The (110) surface of MgScZrIr in F-43m (14.1 Å film) was studied in SevenNet-l3i5+D3(BJ) (machine-learned potential) (remark: doubtful: the cells may differ in a second way, such as a distortion that only some of them made, so their differences needn't come from the stated change), where its γ_surf equals 0.94 J/m^2. Within optB88-vdW, a neutral silicon vacancy defect (next to 8 Mo and 2 Ta) in TaMo4Si3 in C2/c (32-atom simulation cell) is found to have a DOS within ~0.4 eV of EF of 0.643 states/eV per atom. a Pt2NiSi4(10-11) slab in R-3m (9.7 Å slab) was studied in PET-OMat-S (machine-learned potential), where its γ_surf equals 0.91 J/m^2. A neutral Cs interstitial in Cs2SeS2 in Cmc21 (40-atom cell, from the pure elements) was studied in DFT-LDA (remark: doubtful: it includes the strain energy of another functional's geometry), where its defect formation energy equals -0.54 eV. Within r2SCAN meta-GGA, a neutral silicon vacancy defect in CaCu2SiS4 in I-42m (supercell size: 32 atoms, reference: pure elements) is found to have a defect formation energy of 4.55 eV. Within PET-OMat-S (machine-learned potential), palladium substituting for cobalt in TiCo in Pm-3m (sublattice concentration 1/16) is found to have a ΔE_sub of 0.17 eV. Within PET-OMat-S (machine-learned potential), tellurium substituting for phosphorus in BaMg2P2 in I4/mmm (sublattice concentration 1/18) is found to have a ΔE_sub of -0.03 eV. A neutral aluminum vacancy defect (next to 4 P) in ordered Ga0.25Al0.75P0.75Sb0.25 in P3m1 (32-atom simulation cell) was studied in mTASK (remark: doubtful: the moment doesn't fit the electron count, so bands are partly filled on this k-mesh), where its total magnetization of the cell equals 1.444 μ_B and its largest atomic spin magnetic moment equals 0.305 μ_B. Within GGA-PBEsol, SrCaMnSe3 in Cmcm (remark: not the ground state) is found to have a largest atomic spin magnetic moment of 4.073 μ_B. Within r2SCAN+SOC, a Pt2Au3Ag2(001) slab in C2/m (17.0 Å slab) (remark: doubtful: it includes the strain energy of another functional's geometry) is found to have a γ_surf of 1.07 J/m^2. Within BLYP, ordered Mg0.2Cd0.4Zn0.4Se in R3m (remark: doubtful: it includes the strain energy of another functional's geometry) is found to have a formation enthalpy of -0.84 eV atom⁻¹. Within GGA-PBEsol, neutral lithium at an interstitial site in Sr2IrPdO6 in P-1 (30-atom simulation cell) is found to have a DOS within ~0.4 eV of EF of 0.418 states/eV per atom, a spin polarisation near the Fermi level of -30.22 %, a total magnetization of the cell of 7.402 μ_B and a largest atomic spin magnetic moment of 0.961 μ_B.